DFT results

Task: estimate the DFT (r2SCAN) result for Cd2FeHgTe4 [Pmm2] (+2.25% uniaxial strain along [010]).
Answer: net moment 0.0 μB per atom

Task: estimate the DFT (LDA) result for TiCu₂Al [P4/mmm, tetragonal] (remark: doubtful: it includes the strain energy of another functional's geometry).
Answer: energy of formation -0.2 eV per atom

Q: What does rev-vdW-DF2 give for Cr3MnSe8 [R-3m]?
A: The volume is 21 Å³ per atom.

Q: What does r²SCAN-L give for NbSn2Se3S3 [R3]?
A: The density of states within about 0.2 eV of the Fermi level is 0.241 states/eV per atom.

Q: What does DFT-PBEsol give for rock-salt InP [Fm-3m]?
A: The density of states within about 0.2 eV of the Fermi level is 0.526 states/eV per atom and the mean Fermi velocity is 7.544 10⁵ m/s.

Q: What does DFT-PBEsol give for Sc₂Cu₂Ga [P4/mbm, tetragonal] (under uniaxial strain of +1.2% in the [110] direction) (remark: doubtful)?
A: The density of states within about 0.2 eV of the Fermi level is 0.717 states/eV per atom and the energy relative to the unstrained cell is 0.824 meV/atom.

Task: estimate the DFT-PBEsol result for Mg₄HgPbSe₄Te₂ [Cm, monoclinic] ((010) in-plane biaxial strain of +3%).
Answer: mean electron mass 0.22 electron masses

Q: What does PET-OMat-S (machine-learned potential) give for MoRu₅CoAl₅ [I4̄m2, tetragonal]?
A: The bulk modulus is 210 GPa.